Relaxed structures from a DFT study of Sn substituting for Si at the (112)[1-10] symmetric tilt grain boundary in C11b WSi2

They can include metastable forms and reference structures, such as a clean host or a free molecule. Learned potentials proposed many of the starting structures, and made any amorphous part.

A periodic cell (Si53SnW27), relaxed in r2SCAN:
81
Lattice="9.6348 0 0 0 9.6348 0 4.8174 4.8174 11.7056" pbc="T T T"
W 3.214 0.001 -0.001
W 6.417 0.002 -0.001
W 9.633 3.217 -0.001
W 9.633 6.42 -0.001
Si 4.815 1.605 1.291
Si 1.657 1.661 1.254
Si 7.973 1.661 1.254
Si 1.601 4.819 1.291
Si 4.815 4.819 1.289
Si 8.029 4.819 1.291
Si 1.657 7.977 1.254
Si 4.815 8.033 1.291
Si 7.973 7.977 1.254
Si 3.221 3.223 2.619
Si 6.411 3.224 2.619
Si 9.633 3.215 2.623
Si 3.221 6.414 2.619
Si 6.411 6.413 2.619
Si 9.633 6.422 2.623
Si 3.212 9.636 2.623
Si 6.419 9.636 2.623
Sn 9.633 9.636 2.573
W 4.816 1.608 3.904
W 1.647 1.651 3.943
W 7.983 1.651 3.943
W 4.815 4.819 3.907
W 8.026 4.819 3.904
W 11.239 4.819 3.904
W 1.648 7.987 3.943
W 4.815 8.03 3.904
W 7.984 7.987 3.943
Si 3.217 3.221 5.205
Si 6.414 3.221 5.205
Si 9.632 3.22 5.203
Si 3.216 6.418 5.205
Si 6.413 6.418 5.205
Si 9.632 6.418 5.203
Si 3.216 9.636 5.203
Si 6.414 9.637 5.203
Si 9.632 9.636 5.239
Si 4.816 4.819 6.521
Si 8.026 4.819 6.519
Si 11.24 4.819 6.52
Si 4.816 8.029 6.52
Si 8.02 8.023 6.523
Si 11.246 8.023 6.523
Si 4.816 11.243 6.519
Si 8.02 11.249 6.523
Si 11.246 11.249 6.523
W 6.421 3.214 7.807
W 9.633 3.215 7.81
W 12.845 3.213 7.807
W 6.421 6.424 7.807
W 9.633 6.422 7.81
W 12.845 6.424 7.807
W 6.419 9.636 7.81
W 9.633 9.636 7.803
W 12.847 9.636 7.81
Si 4.815 4.819 9.082
Si 8.028 4.819 9.094
Si 11.237 4.819 9.094
Si 4.815 8.032 9.094
Si 8.026 8.03 9.091
Si 11.239 8.03 9.091
Si 4.815 11.241 9.094
Si 8.026 11.243 9.091
Si 11.239 11.243 9.091
Si 6.421 6.424 10.403
Si 9.633 6.425 10.413
Si 12.845 6.424 10.403
Si 6.423 9.636 10.413
Si 9.633 9.636 10.404
Si 12.844 9.636 10.413
Si 6.422 12.848 10.403
Si 9.633 12.846 10.413
Si 12.845 12.848 10.403
W 4.816 4.819 11.624
W 8.036 8.039 11.699
W 11.23 8.039 11.699
W 8.036 11.233 11.699
W 11.23 11.233 11.699

A periodic cell (Si111SnW56), relaxed in r2SCAN with the first 20 atoms held:
168
Lattice="9.0838 0 0 4.5419 9.0292 0 0 0 28.2656" pbc="T T T"
W 1.135 0.499 0
W 5.677 0.499 0
W 5.677 5.014 0
W 10.219 5.014 0
Si 3.406 3.992 1.119
Si 7.948 3.992 1.119
Si 7.948 8.506 1.119
Si 12.49 8.506 1.119
Si 5.677 2.716 1.341
Si 10.219 2.716 1.341
Si 5.677 7.231 1.341
Si 10.219 7.231 1.341
Si 5.677 2.716 26.925
Si 10.219 2.716 26.925
Si 5.677 7.231 26.925
Si 10.219 7.231 26.925
Si 3.406 3.992 27.147
Si 7.948 3.992 27.147
Si 7.948 8.506 27.147
Si 12.49 8.506 27.147
W 3.406 1.677 2.211
W 7.948 1.677 2.211
W 3.406 6.192 2.21
W 7.949 6.192 2.21
Si 1.135 0.541 2.762
Si 5.677 0.54 2.76
Si 5.677 5.055 2.76
Si 10.219 5.054 2.761
Si 3.406 3.942 3.554
Si 7.948 3.942 3.554
Si 7.948 8.458 3.555
Si 12.49 8.458 3.555
W 5.677 2.807 4.094
W 10.219 2.806 4.098
W 5.677 7.321 4.093
W 10.219 7.321 4.095
Si 3.405 1.686 4.756
Si 7.948 1.686 4.756
Si 3.405 6.201 4.754
Si 7.948 6.201 4.754
Si 1.135 0.548 5.426
Si 5.677 0.545 5.417
Si 5.677 5.061 5.417
Si 10.219 5.06 5.418
W 3.405 3.945 6.101
W 7.948 3.945 6.101
W 7.946 8.463 6.101
W 12.491 8.463 6.101
Si 5.677 2.822 6.707
Si 10.218 2.826 6.718
Si 5.676 7.343 6.702
Si 10.218 7.341 6.713
Si 3.405 1.686 7.408
Si 7.948 1.686 7.408
Si 3.403 6.205 7.404
Si 7.949 6.205 7.404
W 1.135 0.571 8.047
W 5.676 0.566 8.018
W 5.676 5.078 8.013
W 10.218 5.081 8.019
Si 3.405 3.968 8.705
Si 7.948 3.968 8.705
Si 7.947 8.489 8.715
Si 12.489 8.489 8.715
Si 5.676 7.338 9.289
Si 5.676 2.826 9.358
Si 10.218 2.815 9.375
Si 10.218 7.34 9.361
W 3.405 1.707 10.038
W 7.947 1.707 10.038
W 3.404 6.228 10.017
W 7.949 6.228 10.017
Si 5.676 0.559 10.561
Si 5.676 5.091 10.575
Si 10.218 5.083 10.566
Si 1.134 0.582 10.699
Si 3.401 3.978 11.353
Si 7.951 3.978 11.354
Si 7.923 8.501 11.385
Si 12.513 8.501 11.385
W 5.676 2.835 11.891
W 10.218 2.881 11.919
W 5.676 7.265 11.851
W 10.218 7.346 11.911
Si 3.45 1.783 12.734
Si 7.902 1.783 12.734
Si 3.354 6.28 12.746
Si 7.997 6.28 12.746
Si 5.676 0.529 12.992
Si 5.676 5.013 13.004
Si 10.218 5.046 13.016
Sn 1.135 1.219 14.133
W 3.415 4.019 14.132
W 7.937 4.019 14.133
Si 5.676 7.686 14.133
W 8.088 8.485 14.133
W 12.348 8.485 14.132
Si 5.676 0.529 15.274
Si 5.676 5.013 15.262
Si 10.218 5.046 15.25
Si 3.45 1.783 15.532
Si 7.903 1.783 15.531
Si 3.355 6.28 15.519
Si 7.998 6.28 15.519
W 10.218 2.881 16.346
W 5.676 2.835 16.374
W 5.676 7.265 16.415
W 10.218 7.346 16.354
Si 3.401 3.978 16.912
Si 7.951 3.978 16.912
Si 7.923 8.502 16.881
Si 12.513 8.501 16.881
Si 1.134 0.581 17.567
Si 5.676 0.559 17.705
Si 5.676 5.091 17.691
Si 10.218 5.083 17.699
W 3.406 1.707 18.227
W 7.947 1.707 18.227
W 3.404 6.229 18.248
W 7.949 6.228 18.248
Si 5.676 2.826 18.907
Si 10.218 2.815 18.89
Si 10.218 7.34 18.904
Si 5.676 7.338 18.977
Si 3.405 3.969 19.561
Si 7.948 3.969 19.561
Si 7.948 8.489 19.55
Si 12.489 8.489 19.55
W 1.135 0.571 20.219
W 5.676 0.566 20.247
W 10.218 5.081 20.247
W 5.676 5.078 20.252
Si 3.405 1.686 20.857
Si 7.948 1.686 20.857
Si 3.404 6.205 20.862
Si 7.95 6.205 20.862
Si 10.218 2.826 21.548
Si 5.677 2.823 21.558
Si 5.676 7.343 21.563
Si 10.218 7.341 21.552
W 3.405 3.946 22.164
W 7.948 3.946 22.164
W 7.946 8.463 22.165
W 12.491 8.463 22.165
Si 1.135 0.548 22.84
Si 5.677 0.545 22.848
Si 5.677 5.061 22.849
Si 10.219 5.06 22.847
Si 3.405 1.687 23.509
Si 7.948 1.687 23.509
Si 3.405 6.201 23.511
Si 7.949 6.201 23.512
W 5.677 2.807 24.172
W 10.219 2.806 24.167
W 5.677 7.322 24.172
W 10.219 7.322 24.17
Si 3.406 3.942 24.712
Si 7.948 3.942 24.712
Si 7.948 8.458 24.711
Si 12.49 8.458 24.711
Si 1.135 0.541 25.503
Si 5.677 0.54 25.506
Si 5.677 5.055 25.506
Si 10.219 5.054 25.505
W 3.406 1.678 26.055
W 7.949 1.678 26.055
W 3.406 6.192 26.056
W 7.949 6.192 26.056

A periodic cell (Si111SnW56), relaxed in r2SCAN with the first 20 atoms held:
168
Lattice="9.0838 0 0 4.5419 9.0292 0 0 0 28.2656" pbc="T T T"
W 1.135 0.499 0
W 5.677 0.499 0
W 5.677 5.014 0
W 10.219 5.014 0
Si 3.406 3.992 1.119
Si 7.948 3.992 1.119
Si 7.948 8.506 1.119
Si 12.49 8.506 1.119
Si 5.677 2.716 1.341
Si 10.219 2.716 1.341
Si 5.677 7.231 1.341
Si 10.219 7.231 1.341
Si 5.677 2.716 26.925
Si 10.219 2.716 26.925
Si 5.677 7.231 26.925
Si 10.219 7.231 26.925
Si 3.406 3.992 27.147
Si 7.948 3.992 27.147
Si 7.948 8.506 27.147
Si 12.49 8.506 27.147
W 3.406 1.678 2.206
W 7.948 1.678 2.207
W 3.406 6.192 2.207
W 7.948 6.192 2.207
Si 1.135 0.539 2.756
Si 5.677 0.539 2.756
Si 5.677 5.054 2.756
Si 10.219 5.054 2.756
Si 3.406 3.943 3.55
Si 7.948 8.457 3.55
Si 7.948 3.942 3.55
Si 12.49 8.457 3.551
W 5.677 2.806 4.089
W 10.219 2.806 4.089
W 5.677 7.321 4.09
W 10.219 7.321 4.09
Si 3.406 1.685 4.749
Si 7.948 6.2 4.75
Si 7.948 1.685 4.75
Si 3.406 6.2 4.75
Si 1.135 0.545 5.413
Si 5.677 0.545 5.413
Si 5.677 5.06 5.412
Si 10.219 5.06 5.412
W 3.406 3.946 6.09
W 7.948 3.945 6.092
W 7.948 8.46 6.092
W 12.49 8.46 6.093
Si 5.677 2.825 6.704
Si 10.218 2.825 6.704
Si 5.677 7.34 6.706
Si 10.219 7.34 6.706
Si 3.406 1.688 7.396
Si 7.948 1.686 7.401
Si 3.406 6.202 7.401
Si 7.948 6.201 7.399
W 1.135 0.564 8.013
W 5.676 0.564 8.013
W 5.677 5.083 8.011
W 10.218 5.083 8.011
Si 3.406 3.967 8.686
Si 7.947 3.965 8.689
Si 7.947 8.479 8.689
Si 12.489 8.484 8.692
Si 5.684 2.83 9.348
Si 10.21 2.83 9.349
Si 5.674 7.342 9.359
Si 10.22 7.342 9.359
W 3.405 1.709 9.983
W 7.947 1.697 10.006
W 3.405 6.218 10.022
W 7.947 6.218 10.013
Si 1.146 0.575 10.569
Si 5.665 0.575 10.569
Si 5.682 5.087 10.564
Si 10.213 5.087 10.564
Si 3.405 3.995 11.325
Si 7.947 3.985 11.34
Si 7.947 8.432 11.334
Si 12.489 8.475 11.333
W 5.736 2.854 11.887
W 10.158 2.855 11.887
W 5.672 7.341 11.911
W 10.223 7.341 11.911
Si 7.947 1.821 12.792
Si 3.405 6.31 12.81
Si 7.947 6.301 12.807
Sn 3.405 1.753 12.861
Si 0.995 0.491 13.012
Si 5.815 0.491 13.012
Si 5.673 5.034 13.014
Si 10.221 5.034 13.014
W 7.947 4.015 14.145
W 12.489 8.525 14.149
W 3.405 4.088 14.218
W 7.947 8.445 14.224
Si 1.174 0.517 15.254
Si 5.636 0.517 15.254
Si 5.676 5.04 15.265
Si 10.218 5.04 15.265
Si 7.947 1.792 15.496
Si 3.405 6.324 15.508
Si 7.947 6.281 15.516
Si 3.405 1.797 15.604
W 5.676 2.836 16.368
W 10.218 2.836 16.368
W 5.676 7.351 16.369
W 10.218 7.351 16.369
Si 3.405 3.991 16.926
Si 7.947 3.97 16.914
Si 7.947 8.478 16.93
Si 12.489 8.491 16.909
Si 1.126 0.568 17.705
Si 5.685 0.568 17.705
Si 5.677 5.085 17.707
Si 10.217 5.085 17.707
W 7.947 1.707 18.249
W 3.405 1.707 18.261
W 3.405 6.224 18.26
W 7.947 6.219 18.252
Si 5.677 2.827 18.911
Si 10.218 2.827 18.911
Si 5.676 7.342 18.913
Si 10.219 7.342 18.913
Si 3.405 3.968 19.576
Si 7.947 3.966 19.572
Si 7.947 8.482 19.575
Si 12.489 8.483 19.571
W 1.135 0.567 20.255
W 5.676 0.567 20.255
W 5.678 5.081 20.255
W 10.217 5.081 20.255
Si 3.406 1.688 20.873
Si 7.948 1.687 20.866
Si 3.406 6.203 20.868
Si 7.948 6.202 20.868
Si 5.677 2.826 21.56
Si 10.218 2.826 21.56
Si 5.677 7.341 21.56
Si 10.218 7.341 21.56
W 3.406 3.947 22.175
W 7.948 3.946 22.173
W 7.948 8.461 22.174
W 12.489 8.461 22.173
Si 1.135 0.546 22.854
Si 5.677 0.546 22.854
Si 5.677 5.061 22.854
Si 10.219 5.061 22.854
Si 3.406 1.686 23.517
Si 7.948 1.686 23.516
Si 3.406 6.201 23.516
Si 7.948 6.201 23.516
W 5.677 2.807 24.177
W 10.219 2.807 24.177
W 5.677 7.321 24.176
W 10.219 7.321 24.176
Si 3.406 3.943 24.716
Si 7.948 3.943 24.715
Si 7.948 8.458 24.716
Si 12.49 8.458 24.715
Si 1.135 0.54 25.509
Si 5.677 0.54 25.509
Si 5.677 5.055 25.509
Si 10.219 5.055 25.509
W 3.406 1.678 26.06
W 7.948 1.678 26.059
W 3.406 6.192 26.06
W 7.948 6.192 26.059

A periodic cell (Si111SnW56), relaxed in r2SCAN with the first 20 atoms held:
168
Lattice="9.0838 0 0 4.5419 9.0292 0 0 0 28.2656" pbc="T T T"
W 1.135 0.499 0
W 5.677 0.499 0
W 5.677 5.014 0
W 10.219 5.014 0
Si 3.406 3.992 1.119
Si 7.948 3.992 1.119
Si 7.948 8.506 1.119
Si 12.49 8.506 1.119
Si 5.677 2.716 1.341
Si 10.219 2.716 1.341
Si 5.677 7.231 1.341
Si 10.219 7.231 1.341
Si 5.677 2.716 26.925
Si 10.219 2.716 26.925
Si 5.677 7.231 26.925
Si 10.219 7.231 26.925
Si 3.406 3.992 27.147
Si 7.948 3.992 27.147
Si 7.948 8.506 27.147
Si 12.49 8.506 27.147
W 3.406 1.677 2.207
W 7.948 1.678 2.207
W 3.406 6.193 2.206
W 7.948 6.192 2.208
Si 1.135 0.54 2.758
Si 5.677 0.54 2.758
Si 5.677 5.054 2.758
Si 10.219 5.054 2.758
Si 3.406 3.942 3.547
Si 7.948 3.942 3.552
Si 7.948 8.457 3.551
Si 12.49 8.458 3.551
W 5.676 2.806 4.091
W 10.219 2.806 4.091
W 5.677 7.321 4.092
W 10.218 7.321 4.092
Si 3.406 6.201 4.749
Si 3.406 1.685 4.75
Si 7.948 1.686 4.752
Si 7.948 6.199 4.751
Si 1.134 0.546 5.415
Si 5.678 0.546 5.415
Si 5.677 5.06 5.414
Si 10.218 5.06 5.414
W 3.406 3.947 6.087
W 7.948 3.946 6.096
W 7.948 8.459 6.094
W 12.489 8.462 6.09
Si 5.679 2.824 6.711
Si 10.216 2.824 6.711
Si 5.678 7.34 6.708
Si 10.218 7.34 6.708
Si 3.406 1.678 7.397
Si 7.947 1.686 7.407
Si 3.406 6.213 7.398
Si 7.947 6.2 7.4
W 1.137 0.568 8.015
W 5.674 0.568 8.016
W 5.679 5.079 8.018
W 10.216 5.08 8.018
Si 3.405 3.962 8.638
Si 7.947 3.959 8.694
Si 7.947 8.474 8.697
Si 12.489 8.492 8.691
Si 5.675 2.82 9.379
Si 10.22 2.82 9.379
Si 5.67 7.353 9.359
Si 10.224 7.353 9.359
W 3.405 1.647 9.999
W 7.947 1.699 10.018
W 7.947 6.224 10.018
W 3.405 6.281 9.978
Si 1.131 0.562 10.578
Si 5.68 0.562 10.578
Si 5.738 5.114 10.56
Si 10.156 5.114 10.56
Sn 3.405 4.009 11.398
Si 7.947 3.96 11.359
Si 7.947 8.477 11.364
Si 12.489 8.482 11.357
W 5.748 2.796 11.948
W 10.146 2.796 11.948
W 5.678 7.341 11.924
W 10.217 7.341 11.924
Si 7.947 1.781 12.82
Si 7.947 6.315 12.809
Si 3.405 1.752 12.87
Si 3.406 6.357 12.878
Si 1.122 0.503 13.026
Si 5.689 0.503 13.026
Si 5.713 5.026 13.025
Si 10.182 5.026 13.026
W 3.405 4.008 14.234
W 7.947 4.013 14.153
W 7.947 8.519 14.154
W 12.489 8.534 14.163
Si 1.136 0.523 15.269
Si 5.676 0.523 15.269
Si 5.67 5.037 15.268
Si 10.224 5.037 15.268
Si 3.406 1.784 15.52
Si 7.948 1.799 15.499
Si 3.406 6.311 15.518
Si 7.947 6.303 15.498
W 5.676 2.835 16.368
W 10.218 2.835 16.368
W 5.676 7.351 16.365
W 10.218 7.351 16.365
Si 3.405 3.974 16.929
Si 7.947 3.973 16.912
Si 7.947 8.484 16.916
Si 12.489 8.49 16.919
Si 1.133 0.569 17.708
Si 5.678 0.569 17.708
Si 5.678 5.084 17.707
Si 10.217 5.085 17.707
W 3.405 1.705 18.25
W 7.947 6.221 18.248
W 7.947 1.707 18.25
W 3.406 6.223 18.255
Si 5.677 2.827 18.91
Si 10.218 2.827 18.91
Si 5.677 7.341 18.91
Si 10.218 7.341 18.91
Si 3.406 3.967 19.574
Si 7.947 3.967 19.57
Si 7.947 8.481 19.572
Si 12.489 8.482 19.572
W 1.136 0.567 20.253
W 5.676 0.567 20.253
W 5.677 5.081 20.253
W 10.219 5.081 20.253
Si 3.406 1.687 20.867
Si 7.948 1.687 20.865
Si 3.406 6.203 20.867
Si 7.948 6.202 20.865
Si 5.677 2.826 21.559
Si 10.218 2.826 21.559
Si 5.677 7.34 21.559
Si 10.218 7.34 21.559
W 3.406 3.946 22.172
W 7.948 3.946 22.172
W 7.948 8.461 22.172
W 12.49 8.461 22.172
Si 1.135 0.545 22.853
Si 5.677 0.545 22.853
Si 5.677 5.06 22.853
Si 10.219 5.06 22.853
Si 3.406 1.686 23.515
Si 7.948 1.686 23.515
Si 3.406 6.201 23.515
Si 7.948 6.2 23.515
W 5.677 2.806 24.175
W 10.219 2.806 24.175
W 5.677 7.321 24.175
W 10.219 7.321 24.175
Si 3.406 3.943 24.715
Si 7.948 3.943 24.715
Si 7.948 8.457 24.715
Si 12.49 8.457 24.715
Si 1.135 0.54 25.509
Si 5.677 0.54 25.509
Si 5.677 5.055 25.509
Si 10.219 5.055 25.509
W 3.406 1.677 26.059
W 7.948 1.677 26.058
W 3.406 6.192 26.059
W 7.948 6.192 26.058

A periodic cell (Si111SnW56), relaxed in r2SCAN with the first 20 atoms held:
168
Lattice="9.0838 0 0 4.5419 9.0292 0 0 0 28.2656" pbc="T T T"
W 1.135 0.499 0
W 5.677 0.499 0
W 5.677 5.014 0
W 10.219 5.014 0
Si 3.406 3.992 1.119
Si 7.948 3.992 1.119
Si 7.948 8.506 1.119
Si 12.49 8.506 1.119
Si 5.677 2.716 1.341
Si 10.219 2.716 1.341
Si 5.677 7.231 1.341
Si 10.219 7.231 1.341
Si 5.677 2.716 26.925
Si 10.219 2.716 26.925
Si 5.677 7.231 26.925
Si 10.219 7.231 26.925
Si 3.406 3.992 27.147
Si 7.948 3.992 27.147
Si 7.948 8.506 27.147
Si 12.49 8.506 27.147
W 3.407 1.678 2.206
W 7.947 1.678 2.206
W 3.406 6.193 2.207
W 7.948 6.193 2.207
Si 1.135 0.539 2.752
Si 5.677 0.54 2.758
Si 5.677 5.053 2.756
Si 10.219 5.056 2.757
Si 3.406 3.944 3.551
Si 7.948 3.944 3.551
Si 7.948 8.458 3.551
Si 12.489 8.458 3.551
W 5.677 2.806 4.09
W 10.219 2.808 4.083
W 5.677 7.321 4.087
W 10.219 7.321 4.09
Si 3.406 1.687 4.75
Si 7.947 1.687 4.75
Si 3.405 6.201 4.752
Si 7.948 6.201 4.752
Si 1.135 0.548 5.396
Si 5.677 0.545 5.415
Si 5.677 5.06 5.413
Si 10.219 5.061 5.415
W 3.407 3.95 6.094
W 7.947 3.95 6.094
W 7.952 8.459 6.094
W 12.485 8.459 6.094
Si 5.676 2.821 6.705
Si 10.218 2.828 6.7
Si 5.676 7.336 6.695
Si 10.218 7.343 6.711
Si 3.409 1.693 7.401
Si 7.945 1.693 7.401
Si 3.402 6.202 7.405
Si 7.95 6.202 7.405
W 1.135 0.567 7.942
W 5.676 0.561 8.016
W 5.676 5.076 8.013
W 10.218 5.083 8.024
Si 3.411 3.971 8.7
Si 7.942 3.971 8.7
Si 7.951 8.485 8.699
Si 12.486 8.485 8.699
Si 5.676 7.257 9.329
Si 5.676 2.84 9.363
Si 10.218 2.876 9.359
Si 10.218 7.34 9.37
W 3.465 1.741 10.012
W 7.888 1.742 10.013
W 3.403 6.218 10.035
W 7.95 6.218 10.035
Sn 1.134 0.532 10.592
Si 5.676 0.572 10.575
Si 5.676 5.072 10.588
Si 10.218 5.089 10.59
Si 3.408 3.976 11.373
Si 7.944 3.976 11.373
Si 8.008 8.452 11.402
Si 12.428 8.452 11.402
W 5.676 2.83 11.929
W 10.218 7.341 11.935
W 10.218 2.885 11.965
W 5.676 7.287 11.975
Si 3.399 1.798 12.8
Si 7.953 1.798 12.8
Si 3.411 6.294 12.82
Si 7.941 6.294 12.82
Si 5.676 0.522 13.028
Si 5.676 5.008 13.037
Si 10.218 5.053 13.039
Si 1.134 0.49 13.132
W 3.404 4.009 14.156
W 7.949 4.009 14.156
W 7.95 8.522 14.153
W 12.486 8.522 14.153
Si 1.134 0.526 15.333
Si 5.677 0.518 15.267
Si 5.677 5.033 15.274
Si 10.218 5.031 15.274
Si 3.411 1.794 15.493
Si 7.942 1.794 15.493
Si 3.404 6.305 15.496
Si 7.949 6.305 15.496
W 5.676 2.832 16.365
W 10.218 2.833 16.372
W 5.676 7.344 16.372
W 10.218 7.347 16.365
Si 3.406 3.97 16.915
Si 7.947 3.97 16.915
Si 7.948 8.483 16.918
Si 12.489 8.483 16.918
Si 1.135 0.566 17.733
Si 5.677 0.567 17.707
Si 5.677 5.08 17.71
Si 10.219 5.083 17.709
W 3.406 1.704 18.251
W 7.947 1.704 18.251
W 3.406 6.218 18.25
W 7.947 6.218 18.25
Si 5.677 2.823 18.91
Si 10.219 2.827 18.913
Si 5.677 7.336 18.915
Si 10.218 7.339 18.91
Si 3.406 3.965 19.572
Si 7.947 3.965 19.572
Si 7.949 8.479 19.573
Si 12.488 8.479 19.573
W 1.135 0.564 20.259
W 5.677 0.564 20.253
W 5.677 5.079 20.254
W 10.219 5.079 20.254
Si 3.406 1.685 20.867
Si 7.947 1.685 20.867
Si 3.406 6.2 20.866
Si 7.948 6.2 20.866
Si 5.677 2.823 21.56
Si 10.219 2.824 21.562
Si 5.677 7.338 21.562
Si 10.219 7.338 21.56
W 3.406 3.945 22.172
W 7.948 3.945 22.172
W 7.948 8.459 22.172
W 12.49 8.459 22.172
Si 1.135 0.544 22.857
Si 5.677 0.544 22.854
Si 5.677 5.058 22.855
Si 10.219 5.059 22.855
Si 3.406 1.685 23.516
Si 7.948 1.685 23.516
Si 3.406 6.199 23.515
Si 7.948 6.199 23.515
W 5.677 2.805 24.175
W 10.219 2.805 24.176
W 5.677 7.32 24.176
W 10.219 7.32 24.175
Si 3.406 3.942 24.715
Si 7.948 3.942 24.715
Si 7.948 8.457 24.715
Si 12.49 8.457 24.715
Si 1.135 0.539 25.51
Si 5.677 0.539 25.509
Si 5.677 5.054 25.51
Si 10.219 5.054 25.51
W 3.406 1.677 26.059
W 7.948 1.677 26.059
W 3.406 6.192 26.058
W 7.948 6.192 26.058

A periodic cell (Si111SnW56), relaxed in r2SCAN with the first 20 atoms held:
168
Lattice="9.0838 0 0 4.5419 9.0292 0 0 0 28.2656" pbc="T T T"
W 1.135 0.499 0
W 5.677 0.499 0
W 5.677 5.014 0
W 10.219 5.014 0
Si 3.406 3.992 1.119
Si 7.948 3.992 1.119
Si 7.948 8.506 1.119
Si 12.49 8.506 1.119
Si 5.677 2.716 1.341
Si 10.219 2.716 1.341
Si 5.677 7.231 1.341
Si 10.219 7.231 1.341
Si 5.677 2.716 26.925
Si 10.219 2.716 26.925
Si 5.677 7.231 26.925
Si 10.219 7.231 26.925
Si 3.406 3.992 27.147
Si 7.948 3.992 27.147
Si 7.948 8.506 27.147
Si 12.49 8.506 27.147
W 3.406 1.678 2.212
W 7.948 1.678 2.212
W 3.406 6.192 2.211
W 7.948 6.192 2.211
Si 1.135 0.54 2.763
Si 5.677 0.54 2.761
Si 5.677 5.056 2.761
Si 10.219 5.055 2.76
Si 3.406 3.943 3.555
Si 7.948 3.943 3.555
Si 7.947 8.457 3.556
Si 12.49 8.457 3.557
W 5.677 2.807 4.097
W 10.219 2.806 4.098
W 5.677 7.322 4.097
W 10.219 7.322 4.096
Si 3.406 1.685 4.756
Si 7.947 1.685 4.756
Si 3.406 6.202 4.756
Si 7.948 6.202 4.756
Si 1.135 0.545 5.428
Si 5.677 0.546 5.419
Si 5.677 5.062 5.419
Si 10.219 5.061 5.416
W 3.405 3.946 6.102
W 7.948 3.946 6.102
W 7.946 8.463 6.105
W 12.49 8.463 6.105
Si 5.676 2.826 6.712
Si 10.218 2.822 6.704
Si 5.677 7.34 6.715
Si 10.218 7.343 6.714
Si 3.406 1.685 7.411
Si 7.947 1.685 7.41
Si 3.407 6.205 7.408
Si 7.946 6.205 7.407
W 1.135 0.564 8.045
W 5.677 0.57 8.025
W 5.676 5.081 8.022
W 10.218 5.083 8.017
Si 3.408 3.971 8.704
Si 7.944 3.971 8.704
Si 7.944 8.486 8.718
Si 12.492 8.486 8.718
Si 10.218 2.801 9.303
Si 5.676 2.829 9.368
Si 10.218 7.343 9.358
Si 5.677 7.351 9.367
W 3.399 1.712 10.044
W 7.954 1.712 10.045
W 3.4 6.223 10.022
W 7.953 6.223 10.022
Si 5.676 0.556 10.561
Si 5.676 5.105 10.579
Si 10.218 5.1 10.558
Si 1.135 0.572 10.697
Si 3.417 3.98 11.341
Si 7.935 3.98 11.342
Si 7.919 8.486 11.405
Si 12.517 8.486 11.405
W 5.676 2.841 11.906
W 10.218 2.9 11.865
W 5.676 7.294 11.888
W 10.218 7.339 11.906
Si 3.454 1.733 12.746
Si 7.899 1.732 12.746
Si 3.395 6.288 12.771
Si 7.958 6.288 12.771
Si 5.676 0.52 12.99
Si 5.676 5.04 13.012
Si 10.218 5.083 13.008
Si 10.219 2.534 14.133
W 3.386 3.971 14.133
W 7.966 3.971 14.132
W 8.21 8.46 14.133
W 12.227 8.46 14.133
Sn 5.677 9.003 14.131
Si 5.677 0.52 15.276
Si 5.677 5.04 15.253
Si 10.218 5.083 15.257
Si 3.454 1.732 15.519
Si 7.899 1.733 15.519
Si 3.395 6.288 15.494
Si 7.958 6.288 15.494
W 5.677 2.841 16.359
W 10.218 2.9 16.4
W 5.676 7.294 16.377
W 10.218 7.339 16.359
Si 3.418 3.98 16.924
Si 7.936 3.98 16.924
Si 7.919 8.486 16.86
Si 12.517 8.486 16.86
Si 1.135 0.572 17.568
Si 5.677 0.556 17.704
Si 5.677 5.105 17.686
Si 10.219 5.1 17.708
W 3.4 1.712 18.221
W 7.954 1.712 18.221
W 3.4 6.224 18.243
W 7.953 6.223 18.243
Si 5.676 2.829 18.898
Si 10.218 7.343 18.908
Si 5.677 7.351 18.898
Si 10.219 2.801 18.963
Si 7.945 8.486 19.547
Si 12.492 8.486 19.547
Si 3.409 3.971 19.561
Si 7.944 3.971 19.561
W 1.135 0.564 20.22
W 5.677 0.57 20.241
W 5.677 5.082 20.243
W 10.219 5.083 20.249
Si 3.406 1.685 20.855
Si 7.947 1.685 20.855
Si 3.407 6.206 20.858
Si 7.946 6.206 20.858
Si 5.677 2.826 21.553
Si 10.219 2.822 21.562
Si 5.677 7.341 21.55
Si 10.219 7.343 21.552
W 3.406 3.947 22.163
W 7.948 3.947 22.163
W 7.947 8.463 22.16
W 12.491 8.463 22.16
Si 1.135 0.545 22.837
Si 5.677 0.546 22.846
Si 5.677 5.062 22.846
Si 10.219 5.061 22.85
Si 3.407 1.686 23.509
Si 7.947 1.685 23.509
Si 3.406 6.202 23.509
Si 7.948 6.202 23.509
W 5.677 2.807 24.168
W 10.219 2.806 24.167
W 5.677 7.322 24.168
W 10.219 7.322 24.17
Si 3.406 3.943 24.711
Si 7.948 3.943 24.711
Si 7.947 8.457 24.709
Si 12.49 8.457 24.709
Si 1.135 0.54 25.502
Si 5.677 0.54 25.505
Si 5.677 5.056 25.504
Si 10.219 5.055 25.505
W 3.406 1.678 26.054
W 7.948 1.678 26.054
W 3.406 6.192 26.055
W 7.948 6.192 26.055
